Sc8SbSi7O28 in Cm | PBEsol | formation energy from the elements -3.09 eV/atom
Cs2Bi4Se7 in P21/m | r²SCAN+rVV10 | modulus of rigidity (G) 17 GPa | Young modulus 44 GPa